BN (boron nitride) (F-43m), Zn on the B site, charge -1, no free-carrier scattering by PBEsol (partly with r²SCAN force constants) + T-matrix and Boltzmann transport (remark: the same calculation in r2SCAN missed its lab check on dopants that give free carriers; the defect's scattering is probably a little low) -> phononic thermal conductivity at 300 K with 1 × 10¹⁷ defects per cubic centimeter 864 W/m·K, κL at 300 K with 1 × 10¹⁸ defects/cm³ 832 W/m·K, κL at 300 K with 1 × 10¹⁹ defects/cm³ 689 W/m·K, 300 K lattice thermal conductivity at a defect density of 1E20 cm-3 358 W/m·K, kL (300 K, defect conc. 1e21 cm⁻³) 109 W/m·K
AlN (aluminum nitride), Zn on the Al site, charge -1, no free-carrier scattering, 1e20 defects/cm³, averaged over directions by PBEsol (partly with r²SCAN force constants) + T-matrix and Boltzmann transport (remark: the same calculation in r2SCAN missed its lab check on dopants that give free carriers; the defect's scattering is probably a little low) -> lattice thermal conductivity κL at 300 K including only the force-constant perturbation of the defect 227 W/m·K
Ge (germanium), interstitial As, charge -1, no free-carrier scattering, 1e20 defects/cm³ by HSE06 (partly with r²SCAN force constants) + T-matrix and Boltzmann transport (remark: the same calculation in r2SCAN missed its lab check on dopants that give free carriers; from a small supercell, whose images affect the defect strongly) -> lattice thermal conductivity (T = 300 K, boundary mean free path Λb = 20 nm) 6.05 W/m·K, lattice thermal conductivity (T = 300 K, boundary mean free path Λb = 100 nm) 10.5 W/m·K, lattice thermal conductivity (T = 300 K, boundary mean free path Λb = 1000 nm) 16.3 W/m·K
4H-SiC (P63mc), Zr on C's site, 4H polytype, quasi-cubic (k) C site, charge +1, 1 unpaired electron, Zr relaxed off the site, no free-carrier scattering, 1e20 defects/cm³ by HSE06 (partly with r²SCAN force constants) + T-matrix and Boltzmann transport (remark: the same calculation in r2SCAN missed its lab check on dopants that give free carriers; the defect's scattering is probably a little low; leaves out scattering by the defect's spin or reorientation; from a small supercell, whose images affect the defect strongly) -> phonon thermal conductivity normal to the c-axis at 300 K 143 W/m·K, κL ∥ c at 300 K 135 W/m·K
cubic boron phosphide, Sb on the P site, neutral, 1e20 defects/cm³ by r²SCAN + T-matrix and Boltzmann transport (remark: this method missed its lab check) -> LTC at 300 K with the defect modelled solely by its mass difference ΔM 149 W/m·K, lattice thermal conductivity κL at 300 K including only the force-constant perturbation of the defect 399 W/m·K
C (Fd-3m), O on C's site, neutral, 2 unpaired electrons, 1e20 defects/cm³ by PBEsol (partly with r²SCAN force constants) + T-matrix and Boltzmann transport (remark: the same calculation in r2SCAN missed its lab check; leaves out scattering by the defect's spin or reorientation; from a small supercell, whose images affect the defect strongly) -> lattice thermal conductivity (T = 300 K, boundary mean free path Λb = 20 nm) 64.6 W/m·K, lattice thermal conductivity (T = 300 K, boundary mean free path Λb = 100 nm) 175 W/m·K, lattice thermal conductivity (T = 300 K, boundary mean free path Λb = 1000 nm) 378 W/m·K
alpha-aluminium oxide (R-3c), Cu on the Al site, charge -2, Cu relaxed off the site, no free-carrier scattering, 1e20 defects/cm³, averaged over directions by r²SCAN + T-matrix and Boltzmann transport (remark: this method missed its lab check on dopants that give free carriers; the defect's scattering is probably a little low; may not be converged in the phonon mesh) -> lattice thermal conductivity κL at 300 K including only the force-constant perturbation of the defect 30.8 W/m·K
GaAs (gallium(III) arsenide), Sb on the Ga site, charge +1, 1 unpaired electron, no free-carrier scattering, 1e20 defects/cm³ by PBEsol (partly with r²SCAN force constants) + T-matrix and Boltzmann transport (remark: the same calculation in r2SCAN missed its lab check on dopants that give free carriers; leaves out scattering by the defect's spin or reorientation; from a small supercell, whose images affect the defect strongly) -> LTC at 300 K with the defect modelled solely by its mass difference ΔM 29.8 W/m·K
wurtzite beryllia (P63mc), Cl on the O site, charge +1, no free-carrier scattering, 1e20 defects/cm³, averaged over directions by HSE06 (partly with r²SCAN force constants) + T-matrix and Boltzmann transport (remark: the same calculation in r2SCAN missed its lab check on dopants that give free carriers) -> LTC at 300 K with the defect modelled solely by its mass difference ΔM 255 W/m·K
ZnInGaO4 (R3m), Sc on Zn's site, ordered model, charge +1, no free-carrier scattering, 1e20 defects/cm³, averaged over directions by PBEsol (partly with r²SCAN force constants) + T-matrix and Boltzmann transport (remark: the same calculation in r2SCAN missed its lab check on dopants that give free carriers; the real, disordered material conducts heat much less well) -> LTC at 300 K with the defect modelled solely by its mass difference ΔM 22.8 W/m·K
zinc-blende GaSb (F-43m), Te on Sb's site, charge +1, no free-carrier scattering, 1e20 defects/cm³ by PBEsol (partly with r²SCAN force constants) + T-matrix and Boltzmann transport (remark: the same calculation in r2SCAN missed its lab check on dopants that give free carriers; the host's gap nearly or wholly closes in this functional) -> LTC at 300 K with the defect modelled solely by its mass difference ΔM 29.9 W/m·K
AlAs (aluminum arsenide), P on the Al site, neutral, 1e20 defects/cm³ by r²SCAN + T-matrix and Boltzmann transport (remark: this method missed its lab check) -> LTC at 300 K with the defect modelled solely by its mass difference ΔM 99.6 W/m·K, lattice thermal conductivity κL at 300 K including only the force-constant perturbation of the defect 26.5 W/m·K
rutile stannic oxide (P42/mnm), W on the Sn site, charge +2, no free-carrier scattering, averaged over directions by HSE06 (partly with r²SCAN force constants) + T-matrix and Boltzmann transport (remark: the same calculation in r2SCAN missed its lab check on dopants that give free carriers; the defect's scattering is probably a little low; the change in the bonds probably reaches beyond the atoms calculated) -> phononic thermal conductivity at 300 K with 1 × 10¹⁷ defects per cubic centimeter 47.7 W/m·K, κL at 300 K with 1 × 10¹⁸ defects/cm³ 47.4 W/m·K, κL at 300 K with 1 × 10¹⁹ defects/cm³ 44.9 W/m·K, 300 K lattice thermal conductivity at a defect density of 1E20 cm-3 32.8 W/m·K, kL (300 K, defect conc. 1e21 cm⁻³) 15.0 W/m·K
wurtzite GaN (P63mc), interstitial Si, charge +4, no free-carrier scattering, 1e20 defects/cm³ by PBEsol (partly with r²SCAN force constants) + T-matrix and Boltzmann transport (remark: the same calculation in r2SCAN missed its lab check on dopants that give free carriers; the defect's scattering is probably a little low) -> phonon thermal conductivity normal to the c-axis at 300 K 83.2 W/m·K, κL ∥ c at 300 K 69.1 W/m·K
alpha-gallia (R-3c), B on the Ga site, neutral, B relaxed off the site, 1e20 defects/cm³, averaged over directions by HSE06 (partly with r²SCAN force constants) + T-matrix and Boltzmann transport (remark: the same calculation in r2SCAN missed its lab check; the change in the bonds probably reaches beyond the atoms calculated) -> lattice thermal conductivity (T = 300 K, boundary mean free path Λb = 20 nm) 5.00 W/m·K, lattice thermal conductivity (T = 300 K, boundary mean free path Λb = 100 nm) 7.27 W/m·K, lattice thermal conductivity (T = 300 K, boundary mean free path Λb = 1000 nm) 10.4 W/m·K
InN (indium(III) nitride), Sb on the In site, charge +2, no free-carrier scattering, 1e20 defects/cm³ by PBEsol (partly with r²SCAN force constants) + T-matrix and Boltzmann transport (remark: the same calculation in r2SCAN missed its lab check on dopants that give free carriers; the defect's scattering is probably a little low; the host's gap nearly or wholly closes in this functional) -> phonon thermal conductivity normal to the c-axis at 300 K 75.6 W/m·K, κL ∥ c at 300 K 79.6 W/m·K
wurtzite ZnO (P63mc), Y on Zn's site, charge +1, no free-carrier scattering, 1e20 defects/cm³, averaged over directions by HSE06 (partly with r²SCAN force constants) + T-matrix and Boltzmann transport (remark: the same calculation in r2SCAN missed its lab check on dopants that give free carriers; the defect's scattering is probably a little low) -> lattice thermal conductivity (T = 300 K, boundary mean free path Λb = 20 nm) 9.56 W/m·K, lattice thermal conductivity (T = 300 K, boundary mean free path Λb = 100 nm) 17.2 W/m·K, lattice thermal conductivity (T = 300 K, boundary mean free path Λb = 1000 nm) 26.2 W/m·K
beta-silicon nitride, As on the N site, 6h N site, charge +2, As relaxed off the site, like an interstitial beside a vacancy, no free-carrier scattering, 1e20 defects/cm³, averaged over directions by HSE06 (partly with r²SCAN force constants) + T-matrix and Boltzmann transport (remark: the same calculation in r2SCAN missed its lab check on dopants that give free carriers; this method makes the pure crystal's conductivity far too high) -> LTC at 300 K with the defect modelled solely by its mass difference ΔM 99.7 W/m·K
MgO (magnesia), In on the Mg site, charge +1, no free-carrier scattering, 1e20 defects/cm³ by r²SCAN + T-matrix and Boltzmann transport (remark: this method missed its lab check on dopants that give free carriers; the defect's scattering is probably a little low) -> lattice thermal conductivity κL at 300 K including only the force-constant perturbation of the defect 49.7 W/m·K
InP (indium(III) phosphide), interstitial O, neutral, 1e20 defects/cm³ by HSE06 (partly with r²SCAN force constants) + T-matrix and Boltzmann transport (remark: the same calculation in r2SCAN missed its lab check; rough, as an atom is too loosely held to be harmonic) -> lattice thermal conductivity (T = 300 K, boundary mean free path Λb = 20 nm) 3.97 W/m·K, lattice thermal conductivity (T = 300 K, boundary mean free path Λb = 100 nm) 8.70 W/m·K, lattice thermal conductivity (T = 300 K, boundary mean free path Λb = 1000 nm) 16.1 W/m·K